formula	case	functional	remark	result
silanol-terminated SiO2 (α-cristobalite, (101) face) with 4.9 single ≡Si–OH sites per nm²	surface Si atom (bonded to 4 O; 2.9 Å below the surface's top heavy atom; one of 4 alike)	HSE06 ΔSCF on r2SCAN+rVV10 geometries	its lab check passed, but had no case like this	Si 2p3/2 BE (vs. E_vac, one-point calibration to experiment) 108.67 eV
clean Si(100)-p(2×2) surface with asymmetric dimers	surface Si atom (bonded to 4 Si, and to Hf of the adsorbate; 1.5 Å below the adsorbate-free surface's top heavy atom) beside the adsorbed product of the step HfCp(NMe2)3 → Hf(C5H5)(NMe2)2* + NMe2*, 0.85 nm⁻² coverage	PBEsol ΔSCF on r2SCAN+rVV10 geometries	its lab check passed, but had no case like this; the product may have lower forms	Si 2p3/2 binding energy (referenced to the vacuum level of the adsorbate-free surface, calibrated to one measured line) 104.51 eV; Si 2p3/2 CLS relative to the substrate component 0.17 eV